First-principles data

Q: What does DFT-PBE give for a 2D slab of HfSeTe (+1.2% biaxial strain in its plane) (remark: doubtful: the k-mesh, or the interpolation on it, may be too coarse)?
A: The lowest Γ-point phonon frequency excluding acoustic modes (imaginary reported as negative) is -130.6 1/cm.

Task: estimate the PET-MAD-S 1.6 (machine-learned potential) result for InAlP2 (P-4m2) (-0.8% biaxial strain in the (001) plane).
Answer: lowest Γ-point phonon frequency excluding acoustic modes (imaginary reported as negative) 102.3 1/cm

Task: estimate the PET-OMat-S (machine-learned potential) result for BeZn3S3Se (P3m1).
Answer: lowest Γ-point phonon frequency excluding acoustic modes (imaginary reported as negative) 53.03 1/cm

Task: estimate the MACE-MPA-0 (machine-learned potential) result for monoclinic ScB₃O₆ (C2).
Answer: lowest Γ-point phonon frequency excluding acoustic modes (imaginary reported as negative) 130.7 1/cm

Q: What does DFT-PBEsol give for orthorhombic TiSi₂O₆ (C222) (+1.5% biaxial strain in the (001) plane, other dimensions held)?
A: The lowest Γ-point phonon frequency excluding acoustic modes (imaginary reported as negative) is 61.49 1/cm, the average high-frequency dielectric constant is 2.769 and the static refractive index n(0) averaged over directions is 1.664.

Task: estimate the r²SCAN+D4 result for Al3BAs4 (P-43m).
Answer: lowest Γ-point phonon frequency excluding acoustic modes (imaginary reported as negative) 113.1 1/cm and average high-frequency dielectric constant 9.336

Q: What does PBEsol+D3(BJ) give for rhombohedral MgI₂ (R-3m)?
A: The lowest Γ-point phonon frequency excluding acoustic modes (imaginary reported as negative) is 70.67 1/cm.

Q: What does PET-MAD-S 1.6 (machine-learned potential) give for hexagonal Hf₂Mo₂CN₃ (P-6m2)?
A: The lowest Γ-point phonon frequency excluding acoustic modes (imaginary reported as negative) is 88.13 1/cm.

Task: estimate the DFT (LDA) result for cubic RbAgF₃ (Pm-3m) (+1% uniaxial strain along [111]).
Answer: lowest Γ-point phonon frequency excluding acoustic modes (imaginary reported as negative) 70.69 1/cm

Task: estimate the PET-OMAD-S (machine-learned potential) result for monoclinic YSc₆InN₈ (C2/m).
Answer: lowest Γ-point phonon frequency excluding acoustic modes (imaginary reported as negative) 126.8 1/cm

Q: What does EAM (force field) give for orthorhombic TaW (Cmmm) (-1.2% biaxial strain in the (001) plane)?
A: The lowest Γ-point phonon frequency excluding acoustic modes (imaginary reported as negative) is 100.1 1/cm.

Q: What does DFT-PBEsol give for LiCaPb2 (F-43m)?
A: The lowest Γ-point phonon frequency excluding acoustic modes (imaginary reported as negative) is 67.41 1/cm.